Simulation summary

NaTl4I5 [Immm] | r²SCAN+rVV10 | E_f -0.85 eV atom⁻¹
Ti8CN7 [Fm-3m, no. 225] | r²SCAN | ħω_p 5.83 eV | Fermi velocity v_F (rms) 5.70 ×10⁵ m/s | ρ_0λ product 8.78 ×10⁻¹⁶ Ω m²
IrAsS [Pca21] | r²SCAN | electron effective mass along [001] 0.65 m_e | m_e*[010] 0.66 m_e | electron m* (∥ a) 0.72 m_e
BaAuZn2Ga [Imm2] | r²SCAN | Ba 5d partial density of states at the Fermi level per eV per Ba atom 0.71 | Au 5d partial density of states at the Fermi level per eV per Au atom 0.086 | Zn 3d partial density of states at the Fermi level per eV per Zn atom 0.009 | Ga 4s partial density of states at the Fermi level per eV per Ga atom 0.049 | Ga 4p partial density of states at the Fermi level per eV per Ga atom 0.68
C15H9BF2O3 [P-1, no. 2] | r²SCAN+rVV10 | electron effective mass m* 7.60 m_e
NiSi3P4 [I-42m, no. 121] | r²SCAN | average Ni Bader charge 0.03 e | average Si Bader charge 1.99 e | average P Bader charge -1.50 e
CaY2 [Cmcm, no. 63] | r²SCAN | Ca 3d partial density of states at the Fermi level per eV per Ca atom 0.35 | Y 4d partial density of states at the Fermi level per eV per Y atom 0.72
K6CdO4 [P63mc, no. 186] | r²SCAN | slope of E_g versus pressure 88.6 meV/GPa | calculated ∂E_g/∂(ln V) -3.45 eV | calculated volume deformation potential of the minimum direct band gap -3.55 eV | bulk modulus −V(∂P/∂V) 38.9 GPa
AgMgF6 [P-1, no. 2] | r²SCAN | minimum silver–fluorine bond distance d_min 1.93 Å | minimum magnesium–fluorine bond distance d_min 1.93 Å
Li2AgYBr6 [C2] | r²SCAN | r2SCAN band gap without spin-orbit coupling 3.98 eV
PbPdSi(P2O7)2 [P21/m] | r²SCAN | number of 3p electrons per silicon atom in filled states 1.0 | band center ε_3p − E_VBM of occupied Si states -8.09 eV | number of 3p electrons per phosphorus atom in filled states 1.1 | band center ε_3p − E_VBM of occupied P states -6.59 eV | number of 2p electrons per oxygen atom in filled states 5.0 | band center ε_2p − E_VBM of occupied O states -4.07 eV
Sc8RuAg2 [C2/m, no. 12] | r²SCAN | lightness (L*) 75 | a* (CIELAB colour) 1 | b* 2 | CIELAB chroma C* 2